Computed values

DFT (LDA) predicts that tetragonal Y2CoPt in P4/mmm has a formation energy of -0.67 eV per atom.